Computed values

When Ba₂GeSb₄S₁₀ (P4₂/mbc) (absolute temperature 300 K) is calculated with r2SCAN+rVV10, the median free path (heat carriers) is 20 nm, the median speed (heat carriers) is 1.8 km/s and the median lifetime (heat carriers) is 11 ps.
We ran r2SCAN+U on ScWF₆ (R3̄) (absolute temperature 300 K) and found that its median free path (heat carriers) is 13 nm, its median speed (heat carriers) is 2.8 km/s and its median lifetime (heat carriers) is 4.2 ps.
We ran r2SCAN meta-GGA on MoAl₄ (Cm) (absolute temperature 600 K) and found that its median free path (heat carriers) is 8.7 nm, its median speed (heat carriers) is 3.6 km/s and its median lifetime (heat carriers) is 2.4 ps.
We ran r2SCAN meta-GGA on Ca₂ZrTiGe₂O₁₀ (P1̄) (absolute temperature 300 K) and found that its median free path (heat carriers) is 11 nm, its median speed (heat carriers) is 3.3 km/s and its median lifetime (heat carriers) is 3.4 ps.
We ran r2SCAN+rVV10 on K₆MnS₄ (P6₃mc) (absolute temperature 300 K) and found that its median free path (heat carriers) is 27 nm, its median speed (heat carriers) is 2.2 km/s and its median lifetime (heat carriers) is 11 ps.
When AuScO2 (R-3m) (at 600 K) is calculated with r2SCAN meta-GGA, the median free path (heat carriers) is 14 nm, the median speed (heat carriers) is 3.0 km/s and the median lifetime (heat carriers) is 4.6 ps.
We ran r2SCAN meta-GGA on LaGaOSe2 (Pca21) (at 600 K) and found that its median free path (heat carriers) is 15 nm, its median speed (heat carriers) is 2.0 km/s and its median lifetime (heat carriers) is 8.2 ps.
When Mg₂GaSbN₄ (Pmn2₁) (absolute temperature 300 K) is calculated with r2SCAN meta-GGA, the median free path (heat carriers) is 340 nm, the median speed (heat carriers) is 3.7 km/s and the median lifetime (heat carriers) is 83 ps.